Computed values

rVV10 gives hexagonal MoTe₂ [P6̄m2] a hole mass (harmonic mean over directions) of 1.824 m_e. PBEsol gives monoclinic GaNbO₅Sr [C2/c] a hole mass (harmonic mean over directions) of 2.578 m_e and a median energy of the optical transitions of 7.014 eV. r2SCAN gives rhombohedral CdP₂Rb₄ [R3̄m] a hole mass (harmonic mean over directions) of 2.174 m_e, a shear modulus (Hill average) of 7.14 GPa, a Young's modulus (Hill average) of 18.61 GPa, an elastic constant C11 of 27.05 GPa, an elastic constant C12 of 10.39 GPa and an elastic constant C13 of 7.68 GPa. r2SCAN predicts that monoclinic O₇PbSrTa₂ [C2] has a hole mass (harmonic mean over directions) of 0.777 m_e and an energy of mixing from Sr2Ta2O7 and Pb2Ta2O7 in the C2/m structure of -2.631 meV/atom. r2SCAN predicts that monoclinic KRbS₄Sb₂ [C2] has a hole mass (harmonic mean over directions) of 1.145 m_e. r2SCAN gives double perovskite La₂LiNbO₆ (remark: doubtful) a hole mass (harmonic mean over directions) of 2.431 m_e. r²SCAN+D3(BJ) predicts that a sheet of ε-InSe [P-6m2] (1 layer) has a hole mass (harmonic mean over directions) of 4.080 m_e. PBEsol gives Cs2Al2P2S [C2/m] a hole mass (harmonic mean over directions) of 0.612 m_e, a shear modulus (Hill average) of 20.30 GPa, a Young's modulus (Hill average) of 49.91 GPa, a Poisson's ratio (Hill average) of 0.230 and a longitudinal speed of sound in a polycrystal of 3.999 km/s. r2SCAN gives triclinic As₄CdGeSnZn [P1] (remark: doubtful: the gap is so narrow that the bands may be inverted) a hole mass (harmonic mean over directions) of 0.062 m_e. PBEsol predicts that tetragonal BeSb₂Si [I4̄2d] has a hole mass (harmonic mean over directions) of 0.172 m_e, a shear modulus (Hill average) of 41.05 GPa, a Young's modulus (Hill average) of 101.0 GPa, an elastic constant C11 of 102.4 GPa and an elastic constant C12 of 43.04 GPa. MS0 gives monoclinic CdHgMgO₃ [Cc] a hole mass (harmonic mean over directions) of 0.507 m_e. r2SCAN gives orthorhombic Be₂SSe₄Zn₃ [Imm2] a hole mass (harmonic mean over directions) of 0.407 m_e. PBEsol predicts that MgAg2GeSe4 [I-4] has a hole mass (harmonic mean over directions) of 0.185 m_e, a shear modulus (Hill average) of 14.52 GPa, a Young's modulus (Hill average) of 40.01 GPa, an elastic constant C11 of 66.68 GPa and an elastic constant C12 of 48.86 GPa. r2SCAN predicts that monoclinic CdCs₂GeO₂S₂ [C2] has a hole mass (harmonic mean over directions) of 1.607 m_e. r²SCAN+rVV10 predicts that a free-standing 2D crystal of monoclinic Pt₂S₁₀Sn₃ [C2/m] (2 layers) has a hole mass (harmonic mean over directions) of 1.338 m_e. HSE06 predicts that tetragonal CdCsLiTe₂ [I4̄m2] has a hole mass (harmonic mean over directions) of 0.515 m_e, a shear modulus (Hill average) of 10.86 GPa, a Young's modulus (Hill average) of 27.17 GPa, an elastic constant C11 of 43.02 GPa, an elastic constant C12 of 6.19 GPa and an elastic constant C13 of 9.98 GPa.